At the SCAN+rVV10 level, the (1 1 0) facet of Ca$_3$Pd$_2$Au [No. 123] (9.9 Å thin film) shows a computed energy band gap of 0.00 eV.
At the r2SCAN+D3(BJ) level, Hf3Se2Te4 [P3m1] (remark: doubtful) shows an average DOS within approximately ±0.4 eV of the Fermi level of 0.149 states/eV per atom.